a-ScAl, quenched from the melt / DFT (PBEsol) (remark: not fully relaxed; a learned potential made the glass) / minimum Al–Al nearest-neighbour separation: 2.52 angstrom / smallest distance between aluminum and scandium atoms: 2.66 angstrom / minimum Sc–Sc nearest-neighbour separation: 2.82 angstrom
HfAl in Cmcm, antisite disorder, degree of long-range order η = 0.75, 1 for perfect order, 0 for a random alloy / DFT (PBEsol) (remark: a cell changed shape, which a film might not allow) / d_min(Al–Al): 2.56 angstrom / closest Al···Hf contact: 2.70 angstrom / d_min(Hf–Hf): 2.72 angstrom